## SrCaO2 in R-3m, (11-20) biaxial strain, ε = -4.5%
r²SCAN results
volume: 14.6 Å³/atom

## WNi3 in I4/mmm
GAM results
volume: 11.8 Å³/atom

## SrCaPt2Ga in Imm2, (010) biaxial strain, ε = -1%
HSE results
volume: 22.3 Å³/atom

## half-Heusler ScRhTe, (001) biaxial strain, ε = +1.5%
PET-MAD-S 1.6+D3(BJ) (machine-learned potential) results
volume: 20.7 Å³/atom